Calculated properties

1. the reaction IrF6* + Al* → IrF5* + AlF* on Ir(111): harmonic transition-state theory on RPBE//rev-vdW-DF2 (remark: the barrier may be too low, as DFT didn't follow the whole path) log10 of the forward reaction rate per site in s⁻¹ at unit coverages and 200 °C 8.4, log10 of the forward reaction rate per site in s⁻¹ at unit coverages and 300 °C 9.1, log10 of the forward reaction rate per site in s⁻¹ at unit coverages and 400 °C 9.6, log₁₀(k_−1/s⁻¹), reverse step, per site with θ = 1 for each reacting adsorbate, T = 300 °C -16.3
2. tetragonal-phase (P4mm) BaTiO$_{3}$(001) with RuO$_{2}$-terminated SrRuO$_{3}$(001) top and bottom contacts shorted together, 17 cation planes thick, ending in BaO, at -2% biaxial strain, cubic perovskite SrRuO3 strained to fit the film, abrupt single-domain model, at the interface that the polarization points toward: r2SCAN+rVV10 (remark: not checked against measurements) areal number density of film Ba to electrode Ru contacts 26.5 per nm², minimum Ba(film)–Ru(electrode) interatomic distance d$_{min}$ 3.38 angstrom, mean contact distance between the film's barium and the electrode's ruthenium atoms 3.38 angstrom, areal number density of film Ba to electrode Sr contacts 6.6 per nm², minimum Ba(film)–Sr(electrode) interatomic distance d$_{min}$ 3.99 angstrom, mean contact distance between the film's barium and the electrode's strontium atoms 3.99 angstrom
3. Si dangling bond (Ge, O, Si back bonds) near the interface in HfO$_{2}$/SiO$_{2}$/Si$_{0.5}$Ge$_{0.5}$(001) strained to match Si, 0.6 Å into the Si0.5Ge0.5 from interface 1, the upper (001) face of Si0.5Ge0.5 against SiO2: DFT-HSE06 (remark: one site in one model) total spin magnetic moment (q = 0) 1 μB, nearest-neighbor distance of the Si atom, to O, charge state 0 1.661 angstrom, IAO partial charge on Si (charge state 0) 0.54 e, Hirshfeld spin on the main spin-bearing atom, Si, q = 0 0.55 μB
4. cubic Ge (germanium) (Fd$\bar{3}$m, no. 227), in biaxial tension in (111), equal strains in the plane, free along its normal: DFT-PBEsol mean in-plane Cauchy stress at a biaxial strain of 24% 11.7 GPa
5. O_i in amorphous InGaZnO$_{4}$ with a low mass density of 5.53 g/cm³, at a site where it rests at charge 0 as a peroxide ion, with O bonded to Zn at 1.98 Å, In at 2.17 Å, and O bonded to Ga at 1.99 Å, Zn at 2.05 Å, In at 2.57 Å, Fermi level at the conduction band minimum, against ½O2: DFT-r2SCAN (remark: a learned potential made the glass; not checked against measurements, and a related check on crystals missed; a single hole may be bound too weakly; one site in one model) E^f (q = -1) 0.09 eV
6. near-interface Ga dangling bond with three N back-bonds at SiO$_{2}$ on both polar faces of GaN, 0.7 Å into the GaN from interface 1, the Ga face, (0001), of GaN against SiO2, total charge 0, reaction: Ga• + H2 → Ga-H + H: LC-ωPBE (remark: one path at one site in one model; the released atom ends up bonded, not free; an end point may not be fully relaxed; not checked against measurements) E$_{IS}$ relative to neutral DB + H$_{2}$(g) 0.05 eV, transition-state energy relative to the isolated neutral dangling bond and gas-phase H$_{2}$ 0.96 eV, energy of the reaction-path end point relative to the neutral dangling bond and H$_{2}$ at infinite separation 0.49 eV, reaction energy referenced to isolated reactants, with the products fully separated 1.04 eV
7. amorphous SiO$_{2}$ with a methylated surface, used as a model of SiOCH, having 2.8 Si-CH$_{3}$ and 1.4 OH per square nanometer, H2O adsorbed on a full inhibitor layer of acetic acid (bound by AcOH + OH* → C2H3O2* + H2O; 0.7 per nm²), 1.45 nm² cell, gas at 10 Pa: transition-state theory on r2SCAN+rVV10 (remark: this method missed its lab check on layers' densities and losses; one patch of a glass that a learned potential made; the slab may have a lower form) log10 of the equilibrium fractional coverage by the intact molecule at 250 °C, ignoring reactions -6.5
8. formation of surface-bound cyclopentadiene (C5H6) and H from adsorbed cyclo[CH$_{2}$CH$_{2}$CHCHCH] on the Al termination of Al$_{3}$Ti(110): rev-vdW-DF2 (remark: not checked against measurements) reaction energy with each species adsorbed separately 0.37 eV
9. cubic indium oxide, substitutional boron on the indium site (B$_{\mathrm{In}}$), C2-symmetric In site, neutral, B relaxed off the site, like an interstitial beside a vacancy, 1e20 defects/cm³: r2SCAN + T-matrix and Boltzmann transport (remark: this method missed its lab check) 300 K lattice thermal conductivity with phonon MFPs boundary-limited to 20 nm 3.03 W/m·K, 300 K lattice thermal conductivity with phonon MFPs boundary-limited to 100 nm 4.47 W/m·K, 300 K lattice thermal conductivity with phonon MFPs boundary-limited to 1000 nm 7.07 W/m·K
10. cation-deficient wurtzite Zn$_{0.67}$Mg$_{0.33}$O with 2.08% of cation sites vacant to compensate Ti on 2.08% of cation sites, stress-free, one quasi-random Zn30Mg16TiO48 cell, uniform polarization reversal through the layered hexagonal structure: DFT-PBEsol (remark: the same calculation in r2SCAN+rVV10 missed its lab check; real films switch at far lower fields) intrinsic switching field from the maximum slope of the energy path, forward 9.8 MV/cm, theoretical intrinsic coercivity from the steepest slope of the polarization-reversal path, backward 5.7 MV/cm
11. gas-phase dissociation SiH3(iPr-amd) → SiH3 + iPr-amd, iPr-amd: N,N'-diisopropylacetamidinato: B2GP-PLYP-D3(BJ)//ωB97X-D3(BJ) (remark: not checked against measurements) BDE(0 K) 3.97 eV
12. gaseous NbF2, name: niobium difluoride: ωB97M-V//ωB97X-D3(BJ) (remark: not checked against measurements) vertical ionisation energy (VIE) 8.06 eV, adiabatic ionization energy (AIE) 7.93 eV, VEA 1.05 eV, adiabatic electron affinity (EA_a) 1.11 eV, anion vertical electron detachment energy (VEDE) 1.15 eV
13. wurtzite-structure ZnO with 16.7% of its cation sites occupied by Mg, (0001) film at +2% biaxial strain, one quasi-random Zn40Mg8O48 cell, lowest unconstrained path found for polarization reversal in 48 formula units: DFT-PBEsol (remark: not checked against measurements) energy barrier to polarisation reversal, ΔE$_{b}$ 49.2 meV per formula unit
14. O(2×2)/Ru(0001) surface with hcp-site O at 1/4 ML coverage, surface Ru atom (bonded to H and 9 Ru; 1.2 Å below the adsorbate-free surface's top heavy atom) beside the adsorbed product of the step SiMe3(NMe2) → SiMe3* + NMe2*, coverage 0.99 per nm²: RPBE ΔSCF on r2SCAN+rVV10 geometries (remark: its lab check passed, but had no case like this; the product may have lower forms) Ru 3d5/2 BE (vs. E$_{F}$, one-point calibration to experiment) 279.58 eV, Ru 3d5/2 chemical shift referenced to the substrate's own Ru 3d5/2 line -0.42 eV
15. monoclinic HfO$_{2}$($\bar{1}$11) hydroxylated to 2.3 bridged and 2.3 terminal OH groups/nm², C atom (bonded to O and 2 C, and to O of the surface) of intact adsorbed acetylacetone (enol), coverage 0.76 per nm²: PBEsol ΔSCF on r2SCAN+rVV10 geometries (remark: not checked against measurements; at best metastable, as a reacted form is lower; a bond of the surface opens) C 1s XPS chemical shift with respect to the C atom of gaseous acetylacetone that is bonded to O and 2 C and lies 1.31, 1.38 and 1.49 Å from its non-hydrogen neighbours -0.05 eV
16. rutile TiO2 with 1 In for Ti and 1 Cl for O in 8 formula units, lowest arrangement found, stress-free, space group Cm, the ideal rutile cell's axes a ≤ b: DFT (LDA) (remark: not checked against measurements; the cell is polar, so this may be a frozen ferroelectric's response; undoped rutile TiO2 comes out much too soft; includes local shifts around the defects) polarization P from ionic displacements and formal charges 16.7 μC cm⁻²